Within r²SCAN, Ca6AgIn5 (space group P2/m) is found to have a CIELAB lightness of 80, a CIELAB a* of 2, a CIELAB yellow-blue coordinate b* of 1 and a CIE 1976 a,b chroma of 2.
Within r²SCAN, LuNiBC (space group P4/nmm) is found to have a ρλ along the worst axis of 26.0 ×10⁻¹⁶ Ω m².
Within r²SCAN+rVV10, monoclinic HgAuBr4 (space group C2/c, no. 15) is found to have a CBM effective mass of 3.30 mₑ.
Within r²SCAN+rVV10, monoclinic K4Tl3Cl8 (space group C2/m, no. 12) is found to have a Cl 3p-band center vs. E_F (occupied states) of -1.80 eV.